DFT results

We ran RPBE//rev-vdW-DF2 on Ru(CO)2* → Ru(CO)* + CO* on Ru(0001) with 7.9 CO/nm² preadsorbed (slab cell with a surface area of 1.02 nm²) (remark: this method puts whole depositions too far uphill; an adsorbed state may be short-lived) and found that its energy change of the surface reaction, each species adsorbed on its own is 0.91 eV.
We ran r²SCAN+rVV10//rev-vdW-DF2 on the reaction MoCp(CO)* → Mo(CO)* + (Cp)* on Mo(321) (remark: this method puts whole depositions too far uphill) and found that its energy change of the surface reaction, each species adsorbed on its own is 0.03 eV.